Calculated properties

Pt$_{5}$Al (space group Cmmm, #65), (010) facet, slab thickness = 11.7 Å by PBEsol (remark: doubtful) -> electronic density of states near the Fermi level (within about 0.2 eV) 0.785 states/eV per atom